With BEEF-vdW on rescaled rev-vdW-DF2 geometries, we obtain for F/NiSi(010) with Ni/Si termination, F present as an atomic layer (b < a < c, F coverage 10.4 nm⁻²) (remark: the same calculation in rev-vdW-DF2 missed its lab check on pure metals; metastable, as a structure with a displaced host atom lies lower) an average F adsorption energy referenced to gaseous HF less half a H2 molecule, negative if exothermic of -1.19 eV.
With G0W0@ωB97X-D3(BJ)//ωB97X-D3(BJ), we obtain for gaseous SbEtCl2 (name: dichloro(ethyl)antimony) (remark: not checked against measurements) an ionisation energy of occupied level 8, counted from the highest, degenerate levels grouped of 13.7 eV, an ionisation energy of occupied level 9, counted from the highest, degenerate levels grouped of 14.9 eV, an ionisation energy of occupied level 10, counted from the highest, degenerate levels grouped of 15.9 eV, an ionisation energy of occupied level 11, counted from the highest, degenerate levels grouped of 17.7 eV, an ionisation energy of occupied level 12, counted from the highest, degenerate levels grouped of 20.9 eV and an ionisation energy of occupied level 13, counted from the highest, degenerate levels grouped of 24.4 eV.
Calculations on the elementary step H2O(ads) + I(ads) → HI(ads) + OH(ads) on η2-CuAl(001) (Al/Cu termination, axes b < c < a) with harmonic transition-state theory on r2SCAN+rVV10//rev-vdW-DF2 (remark: the same calculation in rev-vdW-DF2 missed its lab check on barriers; a lower minimum lies just before the saddle) yield a log10(kf/s⁻¹) at 200 °C, per site at unit coverages of 2.8, a log10(kf/s⁻¹) at 300 °C, per site at unit coverages of 4.8 and a log10(kf/s⁻¹) at 400 °C, per site at unit coverages of 6.2.
With r2SCAN+rVV10//rev-vdW-DF2, we obtain for O3* on dmpd-precovered Ru(0001) (1.3 dmpd/nm²) (1.59 nm² cell, dmpd: 2,4-dimethylpentadienyl) (remark: the same calculation in rev-vdW-DF2 missed its lab check on clean surfaces; includes a transfer of charge that depends on the cell, and is probably overstated; an adsorbed state may be short-lived; only a state on top of the layer, and a chemisorbed one may have been missed; it may split as it lands) a binding energy to the surface (negative if bound) of -1.02 eV.
Calculations on the reaction Si-H + NH3 → Si-NH2 + H2 of one molecule with one Si-H bond in silicon-rich hydrogenated amorphous silicon nitride (SiN:H) with 13% H (modelled as Si52N56H16) (at one 1.49 Å bond picked for a low product, with the attacked Si bonded to 1 H, 2 N and 1 Si, and the leaving H to 1 Si) with PBE0-D3(BJ) on r2SCAN+rVV10 geometries (remark: the same calculation in r2SCAN+rVV10 missed its lab check on reaction energies; the glass is a bond-switching model) yield a final-state energy relative to the free reactant molecule and pristine glass (by-product in the gas phase, negative if exoergic) of -0.79 eV.
Calculations on the band of the Ti-O stretch of O bonded to Ga and Ti (one mode per cell) at the reacting site after the step O-H* + TiCl4 → O-TiCl3* + HCl on a-InGaZnO4 surface at a coverage of 6.9 OH/nm² (A_cell = 1.2 nm²) with rev-vdW-DF2 (remark: one small patch, and a learned potential made the glass; the product may have lower forms) yield a mean bond length ⟨r⟩ of the stretching bonds of 1.730 Å.
With RPBE//rev-vdW-DF2, we obtain for CH3NCH* dissociation to CH2NCH* + H* at the (111) surface of platinum (remark: not checked against measurements) an energy of reaction with all species adsorbed separately of 0.44 eV.
Calculations on a Zn atom (bonded to 4 O; 3.61 Å from the defect) at an O vacancy (charge 0; the missing O was bonded to 2 Ga and 1 Zn; nearest metals Ga at 1.7 Å, Zn at 1.7 Å, Ga at 2.4 Å, Ga at 3.2 Å and Ga at 3.5 Å) in amorphous Ga-Zn oxide (Ga:Zn = 2:1) with LAK on r2SCAN geometries (remark: such values missed their lab check; a learned potential made the glass) yield a QCC C_Q for Zn-67 of -17.3 MHz.
Calculations on the gas-phase formation of SiI4 and HF from SiFI3 and HI by protonolysis with PBE0-D3(BJ)//ωB97X-D3(BJ) yield a ΔHr(T = 298 K) of 45.8 kJ/mol.
Calculations on InGaZnO4 (space group R3m) doped with 1.4×10²¹ cm⁻³ Sc on 11.1% of the Ga sites (gallium and zinc occupying different crystal layers, neutral dopant superlattice, r2SCAN cell parameters of the undoped host, SOC excluded) with TASK on r2SCAN geometries (remark: not checked against measurements) yield an Ω_cell × rms electron–dopant matrix element Mkk′ for k and k′ 0.73 Å⁻¹ apart at 1.51 eV from the band edge of 66 eV Å³.
With DD-r2SCAN, we obtain for a C-on-Si substitution (C_{Si}) in β-Si3N4 [P6_3/m] (total magnetization (μB): 1 for q = -3, 0 for q = -4) (remark: one charge is never the lowest (negative U); it has rearranged away from the named sites; the same atoms are lower as another defect; an unsure charge correction; such values missed their lab check) a lattice relaxation energy in charge state -3, starting from the relaxed structure of charge state -4 of 2.33 eV, a Huang–Rhys factor in charge state -3, starting from the geometry of charge state -4 of 50, an effective vibrational energy ħΩ of the charge -3 state along the -3/-4 configuration coordinate of 44 meV, a lattice relaxation energy in charge state -4, starting from the relaxed structure of charge state -3 of 1.91 eV, a Huang–Rhys factor in charge state -4, starting from the geometry of charge state -3 of 33 and an effective vibrational energy ħΩ of the charge -4 state along the -3/-4 configuration coordinate of 54 meV.
With harmonic transition-state theory on rev-vdW-DF2, we obtain for the reaction CuCl* → Cu* + Cl* on Al-terminated θ-CuAl2(001) precovered with 5.5 Cu per nm² (lateral cell area: 1.46 nm²) (remark: this method missed its lab check on clean surfaces' barriers; an adsorbed state may be short-lived; the layer has a lower arrangement that the search missed; the surface itself rearranges; the layer rearranges into a lower form than its reference; a lower path, on which other bonds change too, may exist) a log10 k_fwd (s⁻¹) at 200 °C of 9.9, a log10 k_fwd (s⁻¹) at 300 °C of 10.4 and a log10 k_fwd (s⁻¹) at 400 °C of 10.7.